We ran HISS+SOC on the (112̄0) Ga₃Al₂PSb₄ surface [R3m, #160] (4.2 Å film) (remark: doubtful: this k-mesh is coarse for a metal) and found that its EA is 3.63 eV. We ran GGA-PBEsol on a neutral missing gold atom (v_Au) in PtAu₂Zn [P4/mmm, #123] (32-atom cell, from the pure elements) and found that its defect formation enthalpy ΔH_f is 1.01 eV. We ran BEEF-vdW on an iron atom occupying a platinum lattice site (Fe_Pt) in PtAuCuIn [I4̄m2, #119] (1 in 8) and found that its average DOS within approximately ±0.4 eV of the Fermi level is 0.361 states/eV per atom, its spin polarisation of the electronic states near the Fermi level is -11.04 % and its largest on-site spin moment is 2.571 μ_B. We ran r2SCAN meta-GGA on a tungsten atom occupying a rhenium lattice site (W_Re) in NaReF₆ [Fm3̄m, #225] (1 in 4) (remark: doubtful: the run may have ended in a false, metastable or unconverged electronic or spin state) and found that its substitution energy is -3.01 eV. We ran GGA-PBEsol on a manganese atom occupying a scandium lattice site (Mn_Sc) in Rb₂ScAgF₆ [R3̄, #148] (1 in 4) and found that its M_tot per cell is 4 μ_B and its largest on-site spin moment is 3.362 μ_B. When the (100) CsHg₂InSe₄ surface [I222, #23] (13.7 Å film) is calculated with GGA-PBEsol, the EA is 3.63 eV. We ran r2SCAN meta-GGA on Mg₃ZrPt₂ [Pmc2₁, #26] and found that its unit cell dimension a is 4.192 Å, its b-axis length is 8.164 Å and its unit-cell parameter c is 6.542 Å. When Ga substituting for Zn (site 1 of 3) in MgZn5O6 [P-4m2] (1 in 20) is calculated with GGA-PBEsol, the calculated maximum gap around the Fermi energy is 0.723 eV and the calculated occupied-unoccupied gap is 0.000 eV. We ran optPBE-vdW on a neutral missing hafnium atom (v_Hf) in Hf₂ZrNbN₄ [P4/mmm, #123] (32-atom cell) and found that its average DOS within approximately ±0.4 eV of the Fermi level is 0.372 states/eV per atom. When Ni5In3Sn2 [Cmcm] is calculated with GGA-PBEsol, the elastic-constant Debye temperature T_D is 342.4 K. We ran GGA-PBEsol on a (001) film of Pt6Ni2Al (about 8 Å thick (on the ordered crystal's own axes), with Ir for the outermost Pt) and found that its work function φ is 5.28 eV. We ran GGA-PBEsol on the (110) PdAg₂GaF₆ surface [P1̄, #2] (9.7 Å film) (remark: doubtful: the cells may differ in a second way, such as a distortion that only some of them made, so their differences needn't come from the stated change) and found that its average DOS within approximately ±0.2 eV of the Fermi level is 0.333 states/eV per atom. When Sc₄SbS₂ [Cmcm, #63] is calculated with OFR2, the average DOS within approximately ±0.4 eV of the Fermi level is 0.569 states/eV per atom. When the (100) Y₂Sc₃GaN₆ surface [C2/m, #12] (13.7 Å film) is calculated with r2SCAN meta-GGA, the ionization potential (IP) is 3.07 eV. We ran HSE06 hybrid DFT on a neutral rhodium-on-palladium antisite defect (Rh_Pd) in RhPdO₂ delafossite (28-atom cell, from the pure elements) (remark: doubtful: it includes the strain energy of another functional's geometry) and found that its defect formation enthalpy ΔH_f is 0.42 eV. When the (101) W₂Mo₅ surface [I4/mmm, #139] (9.3 Å film) is calculated with vdW-DF3-opt1 (remark: doubtful), the average DOS within approximately ±0.2 eV of the Fermi level is 0.821 states/eV per atom. We ran PBEsol+U on Bi₂Si₃O₉ [P6₃/m, #176] and found that its calculated maximum gap around the Fermi energy is 3.498 eV and its calculated occupied-unoccupied gap is 3.498 eV. When CsRbLi₂Mo₂O₈ [P3, #143] is calculated with DFT-LDA (remark: doubtful: it includes the strain energy of another functional's geometry), the formation energy referenced to the P63 phases of RbLiMoO₄ and CsLiMoO₄ is 1.245 meV atom⁻¹. We ran PET-OMAD-S (machine-learned potential) on a neutral missing barium atom (v_Ba) in Ba₂Bi₂O₂Te₃ [C2/m, #12] (27-atom cell, from the pure elements) and found that its defect formation enthalpy ΔH_f is 6.08 eV. When FeCo4Ni7 [P-1] is calculated with MEAM (force field), the lowest zone-center optical phonon frequency (negative if imaginary) is 137.0 1/cm. We ran GGA-PBEsol on a palladium atom occupying a cobalt lattice site (Pd_Co) in CoSi₄ [I4/mmm, #139] (1 in 5) and found that its substitution energy is 1.49 eV. We ran HISS on Ti substituting for Y in 2H-YCuO2 [P63/mmc] (1 in 8) and found that its calculated occupied-unoccupied gap is 3.812 eV, its M_tot per cell is 1 μ_B and its largest on-site spin moment is 0.817 μ_B. When a neutral missing aluminum atom (v_Al) (site 1 of 3) in Ag₇Al₃ [P1, #1] (30-atom cell) is calculated with HSE06 hybrid DFT, the average DOS within approximately ±0.4 eV of the Fermi level is 0.250 states/eV per atom. When LaPdGe₂ [Cmcm, #63] is calculated with HSE06 hybrid DFT, the average DOS within approximately ±0.2 eV of the Fermi level is 0.308 states/eV per atom. When a neutral vanadium-on-germanium antisite defect in V₂Mn₄GeSi [P4/mmm, #123] (32-atom cell) is calculated with GGA-PBEsol, the average DOS within approximately ±0.4 eV of the Fermi level is 0.679 states/eV per atom, the spin polarisation of the electronic states near the Fermi level is -40.85 %, the M_tot per cell is 6.623 μ_B and the largest on-site spin moment is 0.726 μ_B. We ran HSE06 hybrid DFT on the (111) surface of Rh3Sn [Pm-3m] (6.8 Å film) and found that its work function φ is 4.61 eV. When Ca₂BiS [R3̄m, #166] is calculated with r2SCAN meta-GGA, the unit cell dimension a is 4.080 Å and the unit-cell parameter c is 23.19 Å. We ran GGA-PBEsol on a niobium atom occupying a titanium lattice site (Nb_Ti) in TiNi₂ZnAl₄ [I4/mmm, #139] (1 in 4) (remark: doubtful: it relaxed to a cell whose proportions differ from the given one's by over 8%) and found that its average DOS within approximately ±0.4 eV of the Fermi level is 0.389 states/eV per atom. When an iron atom occupying a cobalt lattice site (Fe_Co) in Ru₆CoCuAl₈ [P4/mmm, #123] (1 in 4) is calculated with r2SCAN meta-GGA (remark: doubtful), the M_tot per cell is 6.39 μ_B. We ran GGA-PBEsol on the (11-20) surface of RuPtAl4 [R-3m] (8.3 Å film) and found that its work function φ is 4.53 eV. We ran SG4 on a neutral missing gallium atom (v_Ga) (site 3 of 3) in Y₂PtGa₈ [P4/mmm, #123] (33-atom cell) and found that its average DOS within approximately ±0.4 eV of the Fermi level is 0.348 states/eV per atom. When Cd₂ZnHg₅S₆Se₂ [P1, #1] is calculated with MACE-MPA-0 (machine-learned potential), the Hill shear modulus is 14.45 GPa, the Young's modulus (Voigt–Reuss–Hill average) is 39.24 GPa, the Γ-point frequency of the computational cell's topmost phonon branch is 264.2 1/cm, the formation energy referenced to the Cm phases of CdZn₃S₃Se and CdHg₃S₃Se is 8.410 meV atom⁻¹, the Voigt-Reuss-Hill Poisson ratio ν_VRH is 0.357 and the polycrystalline P-wave velocity is 3.199 km/s.